aqueous oxidation of the Si-Si bond of Si(OH)-Si across the dimer of a nine-atom cage cut from Si(100) and capped with H (a cluster model of silicon) by HO2⁻, explicit solvation by 3 extra waters, 1 molar etchant, oxidation in more than one elementary step
functional: ωB97M-V/SMD//B3LYP-D4
remark: this method missed its lab check
relative electronic energy of the pre-reactive complex (separated reactants set to zero): -77.6 kJ mol⁻¹
electronic energy of the first transition state (Si-O bond formation) relative to the separated reactants: -53.3 kJ mol⁻¹
Eel(adduct intermediate) − Eel(separated reactants): -73.0 kJ mol⁻¹
electronic energy of the second transition state relative to the separated reactants (Si-O forms, Si-Si breaks, O-O breaks and H transfer): -52.6 kJ/mol
product complex (PC) electronic energy relative to infinitely separated reactants: -579.1 kJ mol⁻¹

B3 aluminium arsenide, interstitial O atom (Oᵢ), neutral charge state
functional: PBEsol (partly with r²SCAN force constants) + T-matrix and Boltzmann transport
remark: the same calculation in r2SCAN missed its lab check; from a small supercell, whose images affect the defect strongly; rough, as an atom is too loosely held to be harmonic
κL at 300 K with 1 × 10¹⁷ defects/cm³: 70.5 W m⁻¹ K⁻¹
kL (300 K, defect conc. 1e18 cm⁻³): 69.7 W m⁻¹ K⁻¹
κ_lat(300 K) at a defect concentration of 1×10¹⁹ cm⁻³: 63.3 W m⁻¹ K⁻¹
lattice thermal conductivity (LTC) with 1 × 10^20 defects/cm^3 at T = 300 K: 39.5 W m⁻¹ K⁻¹
phonon thermal conductivity at 300 K and a defect density of 1 × 10²¹ cm⁻³: 15.9 W m⁻¹ K⁻¹

substrate-free Hf₀.₅Zr₀.₅O₂ film 8 cation layers thick, cut parallel to the (1̄01) plane of the monoclinic P21/c crystal, Hf/Zr in alternate layers, double-sided adsorption, 2 H₂O per side, cell area 35 Å²
functional: r²SCAN+rVV10
remark: not checked against measurements
relative change in interlayer spacing from the bulk value for cation layers 1 and 2 (layer 1 at the surface, mean of the two faces): -4.2 %
relative change in interlayer spacing from the bulk value for cation layers 2 and 3 (layer 1 at the surface, mean of the two faces): 1.9 %
relative change in interlayer spacing from the bulk value for cation layers 3 and 4 (layer 1 at the surface, mean of the two faces): 0.1 %
relative change in interlayer spacing from the bulk value for cation layers 4 and 5 (layer 1 at the surface, mean of the two faces): -0.1 %

reaction Ni(CH2CHCH2)2(g) + H2(g) → Ni(s) + 2 CH3CHCH2(g)
functional: r²SCAN+rVV10//rev-vdW-DF2
remark: this method missed its lab check, putting depositions too far uphill
electronic reaction energy ΔEr: -1.73 eV
free energy change of the reaction at 200 °C, 1 bar of each gas: -1.80 eV
free energy change of the reaction at 300 °C, 1 bar of each gas: -1.85 eV
free energy change of the reaction at 400 °C, 1 bar of each gas: -1.90 eV

amorphous Ta₂O₅ with 4.7 OH/nm², reaction O-H* + MoCl5 → O-MoCl4* + HCl at a full inhibitor layer of (dimethylamino)trimethylsilane (bound by SiMe3(NMe2) + H* → SiC3H9* + C2H7N; 3.9 per nm²), 1.27 nm² surface unit cell, gas-phase pressure of 10 Pa
functional: transition-state theory on rev-vdW-DF2//r²SCAN+rVV10
remark: not checked against measurements; a surface atom is drawn up, over an unknown barrier; from a constrained structure, not a true saddle; one patch of a glass that a learned potential made; the final products' energy is unknown; the slab has a lower form; with estimated vibrations
log10 of the site-normalised net rate (s⁻¹) at 250 °C, parallel reactions not considered: -37.1
log10 of the site-normalised net rate (s⁻¹) at 400 °C, parallel reactions not considered: -29.0
log10 of the site-normalised net rate (s⁻¹) at 550 °C, parallel reactions not considered: -23.7

clean (100) surface of TiN, reaction MoOCl4 → MoOCl3* + Cl* at a full inhibitor layer of butanethiol (bound by BuSH → C4H9S* + ½ H2; 5.6 per nm²), 1.78 nm² surface unit cell, gas-phase pressure of 10 Pa
functional: transition-state theory on optB88-vdW//r²SCAN+rVV10
remark: not checked against measurements; from a constrained structure, not a true saddle; its electronic state is in doubt; the adsorbed precursor is ionized, so this holds only at about one per cell; the inhibitors move aside, over an unknown barrier; the reference layer relaxed to a lower form; with estimated vibrations
log10[k(400 °C)/s⁻¹] for the adsorbed precursor state reacting: -8.6

free pair of neutral argon and thallium atoms, zero of energy at infinitely separated atoms, lowest electronic state obtained
functional: scalar-relativistic PBE0
remark: not checked against measurements
interaction potential at an internuclear distance of 0.7 Å: 694.1 eV
interaction potential at an internuclear distance of 0.8 Å: 420.8 eV
interaction potential at an internuclear distance of 0.9 Å: 264.4 eV

substitutional indium (In_Al) near the interface in an amorphous Al₂O₃-on-InGaZn₄O₇ stack, both layers amorphous, 2.1 Å into the amorphous Al2O3 from interface 1, at a site bonded to 4 O, Fermi level at the VBM of amorphous InGaZn4O7, against tetragonal In and fcc Al
functional: HISS
remark: one site in one model; a hybrid's energy for a metal is a doubtful reference; not checked against measurements
E_f (q = 0): 4.43 eV

amorphous HfO₂ with 6.7 OH/nm², reaction MoCl5 → MoCl4* + Cl*, slab cell with a surface area of 1.19 nm²
functional: ωB97M-V//r²SCAN+rVV10
remark: r2SCAN+rVV10 missed its lab check on barriers; includes a rearrangement of the surface; one patch of a glass that a learned potential made; other bonds change too
activation energy from the adsorbed state: 0.38 eV

MoCl₅(a) → MoCl₄(a) + Cl(a) on the Mo(110) surface with a preadsorbed boron density of 23.2 atoms/nm², lateral cell area: 1.12 nm²
functional: r²SCAN+rVV10//rev-vdW-DF2
remark: the same calculation in rev-vdW-DF2 missed its lab check on clean surfaces' barriers; the saddle is mainly another motion than the bond's breaking; further bonds break past the saddle
activation energy from the adsorbed reactant: 0.27 eV
ETS relative to the gas-phase reactant: -1.28 eV

amorphous Al2O3 with 7.2 OH per nm², Mo(CO)6 adsorbed on a full inhibitor layer of pyridine (bound by pyridine → pyridine*; 0.9 per nm²), 1.11 nm² cell
functional: transition-state theory on ωB97M-V//r²SCAN+rVV10
remark: not checked against measurements; one patch of a glass that a learned potential made; the slab has a lower form; with estimated vibrations
Arrhenius Ea for molecular desorption at 250 °C: 0.83 eV
log10 of the molecular desorption rate constant in s⁻¹ at 150 °C: 6.5
log10 of the molecular desorption rate constant in s⁻¹ at 250 °C: 8.4
log10 of the molecular desorption rate constant in s⁻¹ at 350 °C: 9.7

bare Au(111), ordered monolayer of the phosphonic acid C10H6F17O3P (R-PO(OH)2 → RPO3H* + ½ H2, R = 1H,1H,2H,2H-perfluorodecyl), 2.75 molecules per nm², 1 per cell
functional: optB88-vdW on rev-vdW-DF2 geometries
remark: this kind of calculation missed its lab check; such changes were mostly too negative; noisy by about 0.05 eV; without the herringbone reconstruction
ΔWF upon coating: 0.85 eV

Zn-Zr co-doped wurtzite Al₀.₇₅Sc₀.₂₅N with 2.08% Zn and 2.08% Zr on the cation sites, zero pressure, one Al₃₄Sc₁₂ZrZnN₄₈ SQS
functional: DFT-HSE06
remark: this method missed its lab check
calculated VBM–CBM gap (counting any defect levels): 4.58 eV

CoSi₂(111)/Pca2_1-HfO₂(111)/CoSi₂(111) junction in short circuit with Si termination of both electrodes, 6 cation planes thick, fluorite-type CoSi2 strained to fit the film, abrupt single-domain model, polarization counted from cubic fluorite, at the interface that the polarization points toward
functional: r²SCAN+rVV10
remark: not checked against measurements; the electrode is strained by up to 5.3%
interface distance d from the film's terminal cations to the electrode's first atomic layer: 2.62 Å
vertical buckling in the electrode's terminating layer at the interface: 0.27 Å
areal charge density σ of the nearer electrode half from Bader analysis: -0.18 e/nm²
avg. Bader charge, outermost film O: -1.36 e
maximum height of the film's O atoms above its outermost cation plane: 0.84 Å

reaction Si(CH3)3(OC(CF3)(CHC(CF3)(O)))* → hfac* + Si(CH3)3* on Cu(111), hfac: hexafluoroacetylacetonate
functional: r²SCAN+rVV10//rev-vdW-DF2
remark: the same calculation in rev-vdW-DF2 missed its lab check
activation energy from the adsorbed reactant: 1.54 eV
ETS relative to the gas-phase reactant: -0.01 eV

amorphous InGaZnO4 of low density (4.75 g/cm³), O atom (bonded to 2 In, 1 Ga and 1 Zn; 2.94 Å from the defect) at an O vacancy (charge 0; the missing O was bonded to 2 In and 1 Zn; nearest metals In at 1.8 Å, Zn at 2.2 Å, In at 2.5 Å, Ga at 3.3 Å and In at 3.6 Å)
functional: DFT-r2SCAN
remark: not checked against measurements; a learned potential made the glass; includes a lasting rearrangement of the glass; with the core hole its sign may differ
O 1s binding energy shift in the initial-state approximation, relative to the O mean in the pristine film: 0.35 eV
initial-state contribution to the O 1s binding energy shift, referenced to the same atom with no defect present: 0.46 eV

Mo3/(OH + H)/Si(100)-(2×1) (one pair on each dimer, all OH on the same side of the row), lowest-energy structure found, surface reactions included
functional: r²SCAN+rVV10
remark: this method missed its lab check; an atom lies within the surface; includes the cost of raising sunken adatoms to the surface; it reacts with the surface, and a lower structure may well be missing
energy per atom to break the cluster up completely into isolated adatoms on the surface: 1.07 eV

amorphous mixed oxide of indium, gallium and zinc in the atomic proportions 1:2:1, Zn atom (bonded to 4 O; to 5 O without the defect; 3.05 Å from the defect) at interstitial H (charge -1; as a hydroxyl; nearest metals Ga at 2.4 Å, In at 2.5 Å, Ga at 2.8 Å, Ga at 2.9 Å and In at 3.0 Å)
functional: LAK on r²SCAN geometries
remark: such values missed their lab check; a learned potential made the glass; it may ionize in a larger cell; metals trap two of the electrons, and in HSE06 such forms are almost never as stable as charge +1; includes a lasting rearrangement of the glass
⁶⁷Zn quadrupole coupling C_Q (eQV_zz/h): 30.3 MHz

F⁻-induced Si–N scission of Si(NHSiH₃)(OSiH₃)(OH)-NHSiH₃ (SiON cluster model) in water, 3 additional explicit water molecules, 1 M etchant, associative mechanism
functional: ωB97M-V/SMD//B3LYP-D4
remark: this method missed its lab check
free energy of the pre-reaction complex with respect to the isolated reactants at 25 °C: 24.5 kJ mol⁻¹
Gibbs free energy of the first transition state (Si-F bond formation) relative to the separated reactants at 25 °C: 40.8 kJ mol⁻¹
Gibbs free energy of the first intermediate (adduct) relative to the separated reactants at 25 °C: 19.5 kJ mol⁻¹
Gibbs free energy change from the isolated reactants to the second transition state (hydrogen transfer) at 25 °C: 67.2 kJ mol⁻¹
Gibbs free energy of the second intermediate (adduct) relative to the separated reactants at 25 °C: 61.2 kJ mol⁻¹
ΔG(isolated reactants → TS3) at 25 °C with Si-N bond breaking and H transfer in TS3: 61.5 kJ mol⁻¹

BN (boron nitride) (F4̄3m, #216), substitutional Na impurity at the B site (Na_{B})
functional: DFT-HSE06
zero-phonon energy for electron capture at a centre of charge -1: 3.50 eV
Franck-Condon shift dFC for capture of an electron by a center of charge -1: 0.60 eV
avg. phonon energy (e⁻ capture at q = -1): 131 meV
lower limit on the Huang–Rhys factor for electron capture by a center of charge -1: 4.6
classical electron capture barrier for charge state -1: 3.47 eV
Eem (radiative e⁻ capture, initial charge -1): 2.89 eV

amorphous InGaO_x (In/Ga = 1/5), Ga atom (bonded to 5 O; to 4 O without the defect; 3.57 Å from the defect) at interstitial H (charge -1; as a hydroxyl; nearest metals Ga at 2.4 Å, Ga at 2.7 Å, In at 2.7 Å, Ga at 2.9 Å and Ga at 3.6 Å)
functional: DFT-r2SCAN
remark: such values missed their lab check; a learned potential made the glass; metals trap two of the electrons, and in HSE06 such forms are almost never as stable as charge +1; includes a lasting rearrangement of the glass
⁷¹Ga NMR quadrupolar coupling parameter C_Q: 10.9 MHz
EFG asymmetry parameter η: 0.72

(benzene)(1,3-cyclohexadiene)ruthenium adsorbed on amorphous SiO2 with 4.1 OH per nm², 0.69 intact molecules per nm²
functional: RPBE-D3//r²SCAN+rVV10
remark: the same calculation in r2SCAN+rVV10 missed its lab check; one small patch, and a learned potential made the glass; the surface is metastable, as it has a lower form
adsorption energy, negative when adsorption is favourable: -1.05 eV

a free-standing (100) film of 8 cation layers cut from polar orthorhombic (Pca21) ZrO2, polar axis c, bare
functional: r²SCAN+rVV10
remark: not checked against measurements
polar displacement ratio u_mid/u_bulk (mid-film component along u_bulk): 87 %
size of the in-plane polar shift between the cation and anion sublattices in the middle of the film: 0.252 Å
absolute value of the out-of-plane polar displacement u_OOP (cations relative to anions, slab centre): 0.000 Å

amorphous In-Ga-Zn oxide (In:Ga:Zn = 2:1:1), O atom (bonded to 2 In, 1 Ga and 1 Zn at 1.96 to 2.19 Å), defect-free, quenched sample 2
functional: HSE06 on r²SCAN geometries
remark: such values missed their lab check; a learned potential made the glass
¹⁷O quadrupolar coupling constant C_Q: -2.08 MHz